Within r²SCAN, Ti2TaMo2 in R-3m is found to have a formation energy of -0.14 eV per atom.
Ba7CaCd2 in P1, no. 1 was studied in r²SCAN, where its formation energy equals -0.14 eV per atom.
Within HSE, NiSc2O in R3m, no. 160 is found to have a formation energy of -1.53 eV per atom.
In3Al2NSb4 in Imm2, no. 44 was studied in r²SCAN, where its formation energy equals -0.23 eV per atom.
Co2AuCu in P4/mmm was studied in PET-OMat-S (machine-learned potential), where its formation energy equals 0.20 eV per atom.
Within HSE, LaHf2Ga2 in I4/mmm, no. 139 (remark: doubtful: it includes the strain energy of another functional's geometry) is found to have a formation energy of -0.41 eV per atom.
Within HSE, PdInO2 in P63/mmc (remark: doubtful: it includes the strain energy of another functional's geometry) is found to have a formation energy of -1.04 eV per atom.
Within optB86b-vdW, BaHf2As2 in I4/mmm, no. 139 is found to have a formation energy of -0.85 eV per atom.
tetragonal scheelite BVO was studied in r²SCAN+rVV10, where its formation energy equals -2.17 eV per atom.
strontium iodide in P-62m, no. 189 was studied in GGA-PBEsol, where its formation energy equals -1.89 eV per atom. Measurements on SrI2 (Pbca) find a formation enthalpy of -135.5 kcal/mol, or -1.959 eV/atom (298 K).
Within HSE, palladium silicide in Immm, no. 71 is found to have a formation energy of -0.68 eV per atom. As measured, Pd2Si (P-62m) has a formation enthalpy of -240 kJ/mol (298 K).
Cs2PdTe2 in Immm, no. 71 was studied in PET-OMAD-S (machine-learned potential), where its formation energy equals -0.81 eV per atom.
HfZrCN in Pmma, no. 51 was studied in SCAN, where its formation energy equals -1.41 eV per atom.
Within WC, Ti2AuC in R-3m (remark: doubtful: it includes the strain energy of another functional's geometry) is found to have a formation energy of -0.71 eV per atom.
Within GGA-PBEsol, CsClF2 in C2/m, no. 12 is found to have a formation energy of -1.76 eV per atom.
Sc3Ni2Hg in P4/mmm, no. 123 was studied in SevenNet-l3i5 (machine-learned potential), where its formation energy equals -0.48 eV per atom.
LiCu3O2 in P2, no. 3 was studied in PBEsol+D3 (remark: doubtful: it includes the strain energy of another functional's geometry), where its formation energy equals -0.67 eV per atom.
HfZrS4 in P2/m, no. 10 was studied in SCAN+rVV10, where its formation energy equals -1.84 eV per atom.
Within vdW-DF-cx, Cu2CdGeTe4 in I-42m (remark: doubtful: it includes the strain energy of another functional's geometry) is found to have a formation energy of -0.08 eV per atom.
Within LDA, Ti6PdIn in Pm-3, no. 200 is found to have a formation energy of -0.30 eV per atom.
Within PET-MAD-S 1.6 (machine-learned potential), SrMg2Sb2 in I4/mmm, no. 139 is found to have a formation energy of -0.85 eV per atom.
silver tetracyanoborate in P-43m, no. 215 was studied in vdW-DF3-opt2, where its formation energy equals 0.30 eV per atom.
Within GGA-PBEsol, MgBe3O4 in P6_3mc, no. 186 is found to have a formation energy of -2.72 eV per atom.
WIr3 in Pm-3m, no. 221 was studied in RPA@PBEsol (remark: doubtful: it includes the strain energy of another functional's geometry), where its formation energy equals -0.29 eV per atom.
Within MS1, Hg3PbS4 in P-43m, no. 215 is found to have a formation energy of -0.15 eV per atom.
Within r²SCAN+D3(BJ)-ATM, LuCdPO in R-3m is found to have a formation energy of -1.87 eV per atom.
Within GGA-PBEsol, TiVO4 in Pnc2, no. 30 is found to have a formation energy of -2.74 eV per atom.
Within GGA-PBEsol, In5P2AsBi2 in R3m, no. 160 is found to have a formation energy of -0.03 eV per atom.
CdY3N in Pmmm, no. 47 was studied in PET-OMat-S (machine-learned potential), where its formation energy equals -0.81 eV per atom.
Within SevenNet-l3i5 (machine-learned potential), SrAg2Zn2 in I4/mmm, no. 139 (remark: doubtful: it relaxed to a cell whose proportions differ from the given one's by over 8%) is found to have a formation energy of -0.25 eV per atom.
Within r²SCAN+SOC, InGa2BAs4 in Pmm2 (remark: doubtful: it includes the strain energy of another functional's geometry) is found to have a formation energy of -0.17 eV per atom.
α-VIr was studied in r²SCAN, where its formation energy equals -0.60 eV per atom.